Simulation summary

corundum (aluminum oxide), Hf–Hf complex (Hf_Al–Hf_Al), charge +1, spin 1/2, about D3 symmetry by DD-PBE0 on HSE06 geometries → N↑ − N↓ summed over all Al atoms 0.02 electrons, N↑ − N↓ summed over all Hf atoms 0.68 electrons, N↑ − N↓ summed over all O atoms 0.30 electrons